DFT results

HISS predicts that a film, in (100) orientation, of ScNiC₂ (approximately 8 Å thick) has a calculated band gap of 0.00 eV.
PET-OMat-S (machine-learned potential) gives neutral antisite Hf on the Mn sublattice in Hf₄MnFe₃ (space group P4/mmm) (relative to the pure elements, supercell of 32 atoms) a defect formation energy of 2.33 eV.